- rutile titanium dioxide, mercury atom occupying a titanium lattice site (Hg(Ti)), charge state -2: r²SCAN (remark: such values missed their lab check) mean initial-state O 1s binding energy shift of 2 atoms at 2.1 Å from the defect centre, relative to the pristine crystal 0.16 eV, mean initial-state O 1s binding energy shift of 4 atoms at 2.3 Å from the defect centre, relative to the pristine crystal -0.14 eV, defect-induced change in the 1s binding energy of one oxygen atom 3.4 Å from the center of the defect (initial-state model, relative to the perfect crystal) 0.08 eV, mean initial-state O 1s binding energy shift of 3 atoms at 3.5 Å from the defect centre, relative to the pristine crystal 0.08 eV
- hydroxylated (0001) slab of wurtzite ZnO (bridging OH: 5.6 nm⁻²), surface Zn atom (bonded to 3 O, and to N of the adsorbate; 1.2 Å below the adsorbate-free surface's top heavy atom) beside the adsorbed product of the step O-Ga(NMe2)2* + H2O → O-Ga(NMe2)(OH)* + HNMe2 (earlier: Ga(NMe2)3 monomer binds at O-H and loses NMe2 as HNMe2), coverage = 0.92/nm2: r²SCAN on r²SCAN+rVV10 geometries (remark: the slab has an unscreened polarization field; the product may have lower forms) ground-state q_Bader(Zn) 1.25 e, QTAIM charge of Zn in the presence of the core hole, including the hole's charge 1.81 e
- reaction Ir(C2H4)2(Cp)* → Ir(C2H4)2* + (Cp)* on Ir(211): harmonic transition-state theory on r²SCAN+rVV10//rev-vdW-DF2 (remark: the same calculation in rev-vdW-DF2 missed its lab check on barriers; an adsorbate's ring lies on the surface, and has nearly left its metal; the saddle has no imaginary mode on a rigid slab; it probably has a faster way to split) base-10 logarithm of the forward reaction rate constant in s⁻¹ at 200 °C 12.5, base-10 logarithm of the forward reaction rate constant in s⁻¹ at 300 °C 12.5, base-10 logarithm of the forward reaction rate constant in s⁻¹ at 400 °C 12.5
- amorphous indium-gallium oxide (1:5 In:Ga), O atom (bonded to 3 Ga; 3.77 Å from the defect) at interstitial H (charge -1; as H on metal; nearest metals Ga at 1.5 Å, In at 2.5 Å, Ga at 2.8 Å, Ga at 2.9 Å and Ga at 3.2 Å): LAK on r²SCAN geometries (remark: such values missed their lab check; a learned potential made the glass; usually not the lowest form at this charge) ¹⁷O quadrupole coupling C_Q (eQV_zz/h) 5.33 MHz
- excess W atom in non-crystalline TiO2, +4 charge state, Fermi level at the middle of the gap, averaged over supercells using the most stable site in each: r²SCAN+rVV10 on r²SCAN geometries (remark: not checked against measurements; a learned potential made the glass; charge or spin leaves the guest in some cells) incorporation energy with respect to bulk W -4.08 eV, incorporation energy relative to an isolated W atom -12.43 eV
- the reaction SiH3Cl* → SiH3* + Cl* on Si-terminated TaSi2(10-12) precovered with 7.9 CH3 per nm², 1.53 nm² cell: rev-vdW-DF2 (remark: the layer has a lower arrangement that the search missed; the barrier may be far too high, as the path may not begin at the reactant's lowest pose; the saddle has no imaginary mode on a rigid slab; the surface itself rearranges; further bonds break past the saddle) Si-Cl bond length in the transition state (breaking bond) 2.79 Å, Q_ads^TS (Bader, net) -1.10 e, zero-point energy correction to the forward activation energy -0.04 eV
- gallium nitride, hydrogen–nitrogen defect pair (H(i)–N(i)), total magnetic moment 0 μB for q = +2 and 1 μB for q = +1: HISS (remark: the pair isn't bound at some charges; this method missed its lab check) (+1/+2) level relative to the valence band maximum 0.25 eV, (+1/+2) level's depth below the conduction band minimum 3.81 eV
- m-zirconia, osmium atom occupying a zirconium lattice site (Os(Zr)), charge -1, spin 1/2, about C1 symmetry, nucleus: O with 3 Zr at 2.09 to 2.15 Å, 2.74 Å from the atom with the most spin: r²SCAN on HSE06 geometries e²qQ/h for ¹⁷O 1.25 MHz, Voronoi spin population of the atom 0.048 electrons
- amine-functionalized monoclinic HfO2(001) bearing 3.8 bridging NH2 and 3.8 bridging OH groups per square nanometer, O atom (bonded to Ru, and to Hf of the surface) of intact adsorbed RuO4, coverage = 0.95/nm2: HSE06 ΔSCF on r²SCAN+rVV10 geometries (remark: not checked against measurements; the surface is metastable, as it has a lower form; less sure, as electrons probably drifted into a level that the hole pulls down) O 1s binding energy shift relative to O bonded to Ru in gas-phase RuO4 -2.36 eV
- atomic N adsorbed on AlN(10-10), with one F on each top Al and one H on each top N, adsorbate loading of 1.08 per nm²: ωB97M-V//r²SCAN+rVV10 (remark: not checked against measurements; a bond of the surface opens) E_slab+ads − E_slab − E_ads,free -1.78 eV, energy of adsorption from half an isolated N2 molecule 3.23 eV
- [Ru(C6H5O7)(OH)(H2O)2] in water, octahedral, triplet, ligand bound by 1 alcohol O and 2 carboxyl O, protonated at carboxyl O; ligand, in any protonation state: citrate: ωB97M-V/SMD//B3LYP-D4 with no outer waters partial charge on Ru from IAO population analysis 1.62 e, IAO charge on the 2-hydroxypropane-1,2,3-tricarboxylate ligand -1.61 e, IAO partial charge of the OH ligand -0.42 e, average net charge per water ligand from IAO population analysis 0.20 e, max q_IAO(H) 0.450 e, spin population on Ru 1.55
- the aqueous oxidation of the Ge-H bond of GeH2(GeH3)-H (a cluster model of germanium) by ClO⁻, 3 further explicit waters, etchant at 1 mol/L, one-step oxidation: LC-ωPBE-D3(BJ)/SMD//B3LYP-D4 (remark: this method missed its lab check) Gibbs free energy of the reactant complex relative to the separated reactants at 25 °C 31.1 kJ/mol, Gibbs energy of the transition state relative to the separated reactants (Ge-O forms, H-O forms, Ge-H breaks and O-Cl breaks, 25 °C) 158.6 kJ/mol, free energy of the product complex with respect to the isolated reactants at 25 °C -313.1 kJ/mol